Computed values

elemental phosphorus, 2D sheet, uniaxially strained by +0.8% along a shortest lattice vector; DFT-r2SCAN; conduction band minimum below the vacuum level: 4.17 eV
InGaSe2, sheet; DFT (LDA) (remark: doubtful); conduction band minimum below the vacuum level: 4.29 eV
ScTeCl, 2D sheet, lattice parameters set to GaTeCl values; DFT-r2SCAN; conduction band minimum below the vacuum level: 5.22 eV
indium(II) selenide, 2D sheet, biaxial strain ε_∥ = -2%; DFT-HSE06; conduction band minimum below the vacuum level: 4.01 eV
Sb2SeTe2, sheet; HSE06@PBE (remark: doubtful); conduction band minimum below the vacuum level: 4.35 eV
germanium(II) sulfide, 2D sheet, uniaxially strained by -1.5% along a shortest lattice vector; HSE06@PBE; conduction band minimum below the vacuum level: 3.13 eV
gallium(II) selenide, 2D sheet, biaxial strain ε_∥ = +1.5%; DFT-r2SCAN; conduction band minimum below the vacuum level: 3.88 eV
thallous iodide, 2D sheet, biaxial strain ε_∥ = +0.5%; DFT-r2SCAN; conduction band minimum below the vacuum level: 2.30 eV
MnBiSbTe₄, 2D sheet; DFT-PBE; conduction band minimum below the vacuum level: 3.90 eV
stannous oxide, 2D sheet, uniaxially strained by +1% along a shortest lattice vector; PBE+D3(BJ); conduction band minimum below the vacuum level: 2.40 eV
As2Te3, sheet; DFT-PBEsol; conduction band minimum below the vacuum level: 3.72 eV
WMo2S6, sheet, +2.4% biaxial strain in its plane; DFT-PBEsol; conduction band minimum below the vacuum level: 4.47 eV
SnGe3Se4, sheet, +1.6% biaxial strain in its plane; PBE+SOC (remark: doubtful); conduction band minimum below the vacuum level: 3.40 eV
GeSb2Te4, sheet, on the lattice of SnSb2Te4; DFT (LDA); conduction band minimum below the vacuum level: 4.52 eV
Mo3SSe5, sheet; DFT-PBEsol (remark: doubtful); conduction band minimum below the vacuum level: 3.74 eV
bismuth trichloride, 2D sheet; DFT (LDA); conduction band minimum below the vacuum level: 4.52 eV
ordered W₀.₅Mo₀.₅S₂, 2D sheet, ε = +2% along the shortest lattice translation, zero transverse strain; AM05; conduction band minimum below the vacuum level: 4.08 eV
chromium sulfur bromide, 2D sheet; DFT-PBE; conduction band minimum below the vacuum level: 5.31 eV
ordered W₀.₇₅Mo₀.₂₅S₁.₇₅Te₀.₂₅, 2D sheet, biaxial strain ε_∥ = +2.4%; revTPSS (remark: doubtful); conduction band minimum below the vacuum level: 4.12 eV
hafnium disulphide, 2D sheet, uniaxially strained by -2% along a shortest lattice vector; DFT-PBE; conduction band minimum below the vacuum level: 5.14 eV
Sn₂PtS₂Se₄, 2D sheet, biaxial strain ε_∥ = +1.6%; DFT-PBEsol; conduction band minimum below the vacuum level: 4.76 eV
molybdenum(IV) selenide, 2D sheet; DFT-PBEsol; conduction band minimum below the vacuum level: 3.77 eV
In₂SbBr, 2D sheet, lattice parameters set to In₂SbCl values; vdW-DF-C09 (remark: doubtful); conduction band minimum below the vacuum level: 2.98 eV
LaLuGeI₂, 2D sheet, biaxial strain ε_∥ = +2.4%; DFT-PBEsol (remark: doubtful); conduction band minimum below the vacuum level: 4.28 eV
GeBi₂SeTe₃, 2D sheet; DFT-PBEsol (remark: doubtful); conduction band minimum below the vacuum level: 4.45 eV
molybdenum(IV) telluride, 2D sheet; DFT (LDA); conduction band minimum below the vacuum level: 3.90 eV
Hf₂TiSnS₈, 2D sheet; DFT (LDA); conduction band minimum below the vacuum level: 6.01 eV
BiSb₃S₆, 2D sheet; DFT (LDA); conduction band minimum below the vacuum level: 5.36 eV
Bi2Te2Se, sheet; DFT-PBE; conduction band minimum below the vacuum level: 3.94 eV
ordered W₀.₅Mo₀.₅Se₀.₇₅S₀.₂₅Te, 2D sheet, biaxial strain ε_∥ = +1%; DFT-r2SCAN (remark: doubtful); conduction band minimum below the vacuum level: 4.48 eV
antimony(III) sulfide, 2D sheet, biaxial strain ε_∥ = +2.4%; revPBE+D3(BJ); conduction band minimum below the vacuum level: 4.52 eV
ordered GaSe₀.₅S₀.₅, 2D sheet; DFT (LDA) (remark: doubtful); conduction band minimum below the vacuum level: 4.01 eV